Computed values

Within MACE-MPA-0 (machine-learned potential), Ta3Pt3Cu4 (P3m1) (remark: without LO-TO splitting) is found to have a highest optical phonon frequency at Γ of 199 cm^-1. Within r2SCAN, NbNi2Fe (P4/mmm) (remark: without LO-TO splitting) is found to have a highest optical phonon frequency at Γ of 238 cm^-1.